Simulation summary

compound; symmetry; case; functional; remark; result
dissociation of adsorbed CH₃OH to adsorbed CH₃O and H on Sc/Si-terminated ScSi(010) (unit cell with c < a < b); -; -; harmonic transition-state theory on r2SCAN+rVV10//rev-vdW-DF2; the same calculation in rev-vdW-DF2 missed its lab check on barriers; "log₁₀ of the forward rate constant k_f (s⁻¹) at 200 °C 9.6; log₁₀ of the forward rate constant k_f (s⁻¹) at 300 °C 10.1; log₁₀ of the forward rate constant k_f (s⁻¹) at 400 °C 10.4; log10 k_b (s⁻¹ per site, unit coverages) at 300 °C -2.6; log10 of the reactive sticking probability at 300 °C 0.0"
substitutional Pt on the Ti site in amorphous TiB₂; -; mean over sites; RPBE on r2SCAN geometries; "not checked against measurements; a learned potential made the glass; sites were chosen for an easy hop of the host's atom"; E_m into a neighbouring V_Ti 0.94 eV
diffusive transport of aluminum along the Σ5[001](310) symmetric tilt GB in molybdenum (bcc); -; -; DFT (PBEsol); the same calculation in r2SCAN missed its lab check; segregation energy relative to the most stable site in bulk Mo (negative = favourable) -0.09 eV
clean 2×1-reconstructed Si(001) surface; -; gain peak (mostly the antisymmetric Ge-H stretch of GeH2 bonded to Ge) in the infrared difference spectrum (after less before, reacting groups only, field normal to the surface, 20 cm-1 line width) of the step Ge2H6(g) → Ge2H5* + H* (at the two atoms of one dimer (bare Ge and bare Ge)), 2.4 nm² cell; r2SCAN+rVV10; "not checked against measurements; the product may have lower forms"; per-cell gain in infrared absorption intensity, given as that of one equally tall line 62 km/mol
SiH₃N(CH₃)₂ on Co/Si-terminated CoSi(100) with 3.4 preadsorbed N(CH₃)₂ per nm²; -; 1.17 nm² cell; rev-vdW-DF2; "the layer rearranges into a higher form than its reference, and a lower one may exist; it may split as it lands"; "q_ads (Bader) -0.23 e; ΔΦ_ads -0.17 eV; highest unscaled harmonic adsorbate frequency ω_max 3060 cm-1"
elementary step H₂* → 2 H* on the Al/Rh-terminated (110) surface of RhAl bearing 6.9 preadsorbed Cl per nm²; -; 1.01 nm² cell; harmonic transition-state theory on r2SCAN+rVV10//rev-vdW-DF2; the same calculation in rev-vdW-DF2 missed its lab check on clean surfaces' barriers; "log₁₀ of the forward rate constant k_f (s⁻¹) at 200 °C 13.0; log₁₀ of the forward rate constant k_f (s⁻¹) at 300 °C 13.1; log₁₀ of the forward rate constant k_f (s⁻¹) at 400 °C 13.1; log10 k_b (s⁻¹ per site, unit coverages) at 300 °C 8.5"
a single O adatom on monolayer MoSe2; -; -; transition-state theory on PBEsol; "the same calculation in r2SCAN+rVV10 missed its lab check on barriers; the prefactor is assumed, and may be tenfold off"; "jump rate per path along the easiest diffusion direction at 25 °C 4.5e-18 s⁻¹; jump rate per path along the easiest diffusion direction at 100 °C 6.4e-12 s⁻¹; jump rate per path along the easiest diffusion direction at 250 °C 7.3e-05 s⁻¹; jump rate per path along the easiest diffusion direction at 400 °C 0.63 s⁻¹"
substitutional S on the Si site with added H near the SiO₂/Si(001) interface; -; 4.0 Å into the Si from interface 1; TASK; "one site in one model; the same calculation in HSE06 missed its lab check"; trap energy E_T − E_V for the +1/0 transition, referenced to the Si valence band 0.94 eV
parallel-stacked MoSi₂N₄ bilayer on the sliding path from AbBcBbA BcCaCcB to AbBcBbA CaAbAaC stacking; -; at +4% biaxial strain, sites lettered from the bottom, anions in capitals; optB86b-vdW; "not checked against measurements; this method probably binds layers somewhat too strongly"; "interlayer binding energy per unit area 27.08 meV Å⁻²; barrier to relative in-plane translation of the layers 16.28 meV per unit cell; interlayer sliding barrier per unit area 2.063 meV Å⁻²"
hydroxylated m-ZrO₂(1̄11) (4.5 μ-OH per nm²); -; band of the Hf-O stretch of O bonded to Hf and Zr (one mode per cell) at the reacting site before the step O-H* + O-HfCl3* → (O)2HfCl2* + HCl (earlier: HfCl4 binds at O-H and loses Cl as HCl), 1.3 nm² cell; r2SCAN+rVV10; -; "mean internuclear distance r of the bonds taking part in the stretch 1.894 Å; Cartesian spring constant between the bonded atoms along the internuclear axis 22.6 eV/Å²"
titanium trialuminide; I4/mmm, No. 139; P at a vacancy trap on the Al sublattice, the lowest of the inequivalent Al sites, P next to 4 Ti and 8 Al, including the vacancy's formation, P taken from PH3 with release of H2, removed Al referred to the pure element; PBEsol on rescaled r2SCAN geometries; not checked against measurements; "E_sol (no ZPE) -0.77 eV; energy of solution corrected for zero-point vibrations using r2SCAN frequencies -0.96 eV"
amorphous In-Zn oxide (In:Zn = 1:1); -; mean spectrum of 8 random O atoms, defect-free, quenched sample 6, 1 eV broadening, energy scale calibrated to ZnO's measured peak; r2SCAN with a full core hole; "such values missed their lab check; a learned potential made the glass"; "oxygen K-edge photoabsorption onset (defined by σ reaching 0.25 Mb) 531.79 eV; intensity-weighted mean energy of the O K-edge absorption (528–548 eV) 538.37 eV; photon energy hν of the single maximum in the O K-edge photoabsorption cross-section 534.0 eV"
amorphous indium-zinc oxide (2:1 In:Zn); -; O atom (neighbours Zn at 2.02 Å (which has 4 O), In at 2.17 Å (5 O), In at 2.20 Å (5 O), In at 2.43 Å (6 O)), defect-free, quenched sample 4, 1 eV broadening, energy scale calibrated to ZnO's measured peak; r2SCAN with a full core hole; "such values missed their lab check; a learned potential made the glass"; "oxygen K-edge photoabsorption onset (defined by σ reaching 0.25 Mb) 531.28 eV; intensity-weighted mean energy of the O K-edge absorption (528–548 eV) 538.01 eV; X-ray absorption peak energy E_p (O K edge, 1st of 3 peaks) 532.9 eV; O K-edge photoabsorption peak location (no. 2 of 3) 537.5 eV; position of the 3rd of 3 oxygen K-edge X-ray absorption peaks 545.4 eV"
the reaction Mo((CH3)3CN)2(N(CH3)2)2* → Mo((CH3)3CN)2(CH3NCH2)(N(CH3)2)* + H* on Si-terminated tetragonal MoSi2(112) precovered with 2.4 N(CH3)2 per nm²; -; 1.65 nm² cell; RPBE//rev-vdW-DF2; it binds differently on the clean surface; ΔE_TS relative to the clean surface (gas-phase reference for both) 2.52 eV
a bilayer of ZrSSe (Se-Zr-S from the bottom) on HfSe2 in AbC AbC stacking; -; sites lettered from the bottom, anions in capitals, strained to a common lattice; optB86b-vdW; not checked against measurements; theoretical bandgap 0.31 eV
fivefold site of CrF₃(011̄2); -; reaction Cr* + F* + CH4(g) → Cr(CH3)* + HF(g) at a top Cr atom (originally bonded to 5 F), 1.27 nm² cell; rev-vdW-DF2//r2SCAN+rVV10; "not checked against measurements; its electronic state is in doubt"; reaction energy of the ligand uptake step 1.83 eV
aqueous equilibrium [Ce(C2H4O2)(OH)(H2O)7]³⁺ ⇌ [Ce(C2H3O2)(OH)(H2O)5]²⁺ + 2 H2O + H⁺; -; ligand, in any protonation state: acetate; r2SCAN-D4/SMD//B3LYP-D4 with 12 explicit outer waters; "the same calculation in ωB97M-V/SMD missed its lab check; the method's mean absolute error on like measurements is 2.6 log units"; pKa (25 °C) -2.5
polar orthorhombic (Pca21) Hf0.5Zr0.5O2 with Ba on 3.12% of the cation sites and compensating vacancies on 1.56% of the O sites; -; (111) film at -2% biaxial strain, one quasi-random Zr16Hf15BaO63 cell, uniform polarization reversal with the polar and spacer layers swapping roles; r2SCAN+rVV10; "this method missed its lab check; real films switch at far lower fields"; "intrinsic E_c from the steepest slope of the path (forward) 10.0 MV/cm; intrinsic switching field from the maximum slope of the energy path, backward 4.5 MV/cm"
amorphous Ga-Zn oxide (Ga:Zn = 1:1); -; "Zn atom (bonded to 5 O; 2.96 Å from the defect) at interstitial H (charge -1; as a hydroxyl; nearest metals Zn at 2.4 Å, Zn at 2.5 Å, Ga at 2.6 Å, Ga at 2.8 Å and Zn at 3.0 Å)"; DFT (r2SCAN); "such values missed their lab check; a learned potential made the glass; metals trap two of the electrons; includes a lasting rearrangement of the glass; the sign means little, as η is near 1"; "⁶⁷Zn NQCC (C_Q) -17.2 MHz; electric-field-gradient (EFG) asymmetry η 0.92"
polar orthorhombic Pca21 phase of ZrO₂ codoped with nitrogen on 1.56% and hydrogen on 1.56% of the anion sites; -; stress-free, Zr32O62NH cell, uniform polarization reversal with the polar and spacer layers swapping roles; r2SCAN+rVV10; -; "transition-state volume per cation 34.04 Å^3; theoretical bandgap (at the transition state) 3.95 eV"
regular Si atom (as a self-trapping site) near the interface of HfO2/SiO2 on Si(001) (model 2); -; 0.5 Å into the amorphous HfO2 from interface 2, the first interface of SiO2 with HfO2, at a site bonded to 4 O, Fermi level at the VBM of Si; hybrid DFT (HSE06); "one site in one model; not checked against measurements"; formation energy from the neutral site as built, charge 0 0.00 eV
amorphous In-Ga-Zn oxide (In:Ga:Zn = 1:4:1); -; "O atom (bonded to 1 In and 2 Ga; 2.95 Å from the defect) at an O vacancy (charge +2; the missing O was bonded to 3 Ga; nearest metals Ga at 2.4 Å, Ga at 2.7 Å, Ga at 2.9 Å, Ga at 3.3 Å and Ga at 3.5 Å)"; HSE06 on r2SCAN geometries; "such values missed their lab check; a learned potential made the glass"; C_Q (e²qQ/h) of ¹⁷O 5.44 MHz
(chd)Ir* -> (cyclo[CH₂CHCHCHCHCH])Ir* + H* on iridium(211); -; chd: 1,3-cyclohexadiene; r2SCAN+rVV10//rev-vdW-DF2; "the same calculation in rev-vdW-DF2 missed its lab check; the barrier may be far too high, as the path may not begin at the reactant's lowest pose"; E_TS − E_IS, with the adsorbed reactant as initial state 0.31 eV
reaction Ru(CH2CHCHCH2)(PhEt)(g) + 32/3 O3(g) → Ru(s) + 12 CO2(g) + 8 H2O(g); -; PhEt: ethylbenzene; ωB97M-V with measured sublimation enthalpies; this method missed its lab check; Δ_rH(298 K) -90.14 eV
zinc-blende indium phosphide; F4̄3m, No. 216; P vacancy paired with In-site Sn (V(P)–Sn(In)), charge +1, spin 1/2, about Cs symmetry, nucleus: In with 4 P at 2.55 to 2.58 Å, 4.22 Å from the atom with the most spin, mean of 2 alike; r2SCAN on HSE06 geometries; this charge is never the stable one; net unpaired spin inside the atomic Voronoi polyhedron 0.012 electrons
4H-silicon carbide; -; Si-site vanadium paired with Si-site Ga, on the hexagonal site of Si and the quasi-cubic site of Si, net spin 0 μB at charge 0 and 1 μB at charge -1; r2SCAN + one-dimensional multiphonon theory with HSE06 coupling; "other routes probably dominate; such values missed their lab check badly, and real capture can be far faster"; "direct non-radiative multiphonon capture cross-section for electrons at room temperature, defect initially in charge state 0 1.7e-19 cm²; direct multiphonon hole capture cross-section at room temperature, charge state -1 1e-19 cm²"
In replacing Si near the interface of an amorphous SiO₂ layer on amorphous InGaZnO₄; -; 0.3 Å into the amorphous SiO2 from interface 2, at a site bonded to 4 O; hybrid DFT (HSE06); "one site in one model; this method missed its lab check"; A_iso(17O) of the atom with the highest spin population, q = 0 -57.2 MHz
theta-aluminum oxide; -; Al-site Si paired with Al-site Si (Si(Al)–Si(Al)), charge 0, Cs symmetry, atom: one of the defect's two Si, with 4 O and 1 Si as neighbours; DFT (r2SCAN); -; "on-site IFC along the stiffest principal axis (rest of the lattice fixed) 32.0 eV/Å²; on-site force constant along the intermediate principal axis (all other atoms fixed) 28.5 eV/Å²; self-force constant along the softest principal axis with the rest of the lattice frozen 20.6 eV/Å²"
crystalline ZnTe (F-43m) containing 6.25 Cl_Te impurities per hundred Te sites (1.1×10²¹ cm⁻³); -; periodic array of neutral dopants, at the undoped r2SCAN+rVV10 lattice, no spin-orbit coupling; LAK on r2SCAN geometries; not checked against measurements; "VBM shift upon doping, with host-core alignment -0.140 eV; retained spectral weight at the valence band maximum (VBM) 91 %; projection of the VBM state onto Cl 0.9 %; ΔE_C on doping (host-core aligned) -0.440 eV; conduction-band-edge spectral weight after doping 79 %; chlorine character of the conduction band edge 4.3 %"
a-InGaZnO (In:Ga:Zn = 2:1:1); -; "In atom (neighbours O at 2.13, 2.13, 2.21, 2.22, 2.28 and 2.30 Å; nearest metal Zn at 2.87 Å; 4.97 Å from the defect) at an O vacancy with one H 2.0 Å away (charge 0; as H on metal; the missing O was bonded to 1 In, 1 Ga and 1 Zn; the metals nearest to the vacant site are Ga at 1.7 Å, In at 2.3 Å, Zn at 2.6 Å, Zn at 2.9 Å and Ga at 3.4 Å)"; HSE06 on r2SCAN geometries; "a learned potential made the glass; this form is never the stable one in HSE06"; "s contribution to the local spin moment in the PAW sphere 0.003 electrons; p component of the local spin magnetization in the PAW sphere 0.002 electrons; local d spin magnetization in the PAW sphere 0.001 electrons"
fluorinated β-Ga2O3(010), with 11.6 F per nm²; -; ligand transfer F* + B(OCH3)3 → OCH3* + BF(OCH3)2, which hands OCH3 to a top Ga atom (originally bonded to 3 F and 2 O), 1.37 nm² cell; HSE06-D3(BJ)//r2SCAN+rVV10; "r2SCAN+rVV10 missed its lab check on barriers; a higher saddle may lie on the way; a lower path may exist; the saddle may be that of another motion; the surface is metastable, as it has a lower form"; "barrier height measured from the adsorbed state 1.53 eV; saddle-point energy relative to the separated reactants -0.31 eV; energy barrier of the back reaction from the adsorbed products 0.07 eV; E_a,overall (largest rise from any state to a later one, incl. desorption) 1.65 eV"
product adduct in the gas-phase ligand-exchange reaction of ReCl₅ with Al(CH₃)₃ to give Re(CH₃)Cl₄ and Al(CH₃)₂Cl; -; triplet; r2SCAN-D4//ωB97X-D3(BJ); "not checked against measurements; strong spin-orbit coupling is left out"; enthalpy relative to the separated reactants at 298 K -183.3 kJ mol⁻¹